Calculated properties

crystal & space group & case & functional & computed band gap [eV] & experiment \\
\hline
CuAgAl$_2$Te$_4$ & P1, triclinic & - & sX-LDA & 0.5 & - \\
Nb$_2$Se & P4/nmm & (001)-plane biaxial strain: -1% & r2SCAN+D3(BJ) & 0.0 & - \\
Li5NBr2 & Immm & +3% biaxial strain in the (001) plane, other dimensions held & hybrid DFT (HSE06) & 3.2 & - \\
ZnPt$_2$Ge$_2$ & P$\bar{3}$m1 & external pressure of 8 GPa & r2SCAN+D3(BJ) & 0.0 & - \\
ordered AlP$_{0.625}$As$_{0.375}$ & Amm2 & Amm2 ordered phase, 38% dissimilar pairs & hybrid DFT (HSE06) & 2.1 & - \\
Co$_5$Y$_2$P$_2$ & P4/mmm & (001)-plane biaxial strain: +3% & hybrid DFT (HSE06) & 0.0 & - \\
C2H6Mg & P21/c & - & GW (G0W0 from HSE06) & 4.9 & - \\
GaIn$_3$TeSe$_3$ & R3m & ε_[11$\bar{2}$0] = -2.4%, uniaxial & rev-vdW-DF2 & 0.0 & - \\
Hf3CrN4 & R-3m & - & DFT (PBEsol) & 0.0 & - \\
ordered ZnS$_{0.5}$Te$_{0.5}$ & I$\bar{4}$2d & - & hybrid DFT (HSE06) & 2.5 & ZnS0.5Te0.5 (alloy): band gap = 2.36 eV \\
Bi$_4$Y$_2$O$_9$ & C2/m & - & HSE12s & 2.0 & - \\
C12H16CdN2O8 & C2/m & - & r2SCAN0 & 5.9 & - \\
Ga$_2$Rh$_4$CrAl & P4/mmm & - & hybrid DFT (HSE06) & 0.0 & - \\
WZr$_6$Sb$_2$ & P$\bar{6}$2m & - & hybrid DFT (HSE06) & 0.0 & - \\
SnFe$_3$ & P6$_3$/mmc & under uniaxial strain of +1% in the [1$\bar{1}$00] direction, other dimensions fixed & DFT (PBEsol) & 0.0 & - \\
β-SrGeP$_2$O$_8$ & - & (001)-plane biaxial strain: -2.4% & hybrid DFT (HSE06) & 6.8 & - \\
TiMoReS6 & Cm & - & hybrid DFT (HSE06) & 0.0 & - \\
In$_5$AgAuPd$_5$ & Cm & (100)-plane biaxial strain: +1% & WC & 0.0 & - \\
Cd3Zn3S2Se4 & P3m1 & - & hybrid DFT (HSE06) & 1.8 & - \\
MoNi7 & P-6m2 & - & DFT (LDA) & 0.0 & - \\
SnCd$_6$S$_3$Se$_4$ & Cm & cell parameters taken from Pb$_6$SnS$_3$Se$_4$ & DFT (PBEsol) & 0.7 & - \\
WTaSSe$_3$ & P$\bar{3}$m1 & external pressure of 2 GPa & HSE06+D3(BJ) & 0.0 & - \\
Al$_2$CuTi$_2$ & I4mm & (001)-plane biaxial strain: -1% & vdW-DF3-opt1 & 0.0 & - \\
C$_5$H$_8$BrIN$_2$OS & P$\bar{1}$ & - & SCAN0 & 4.4 & - \\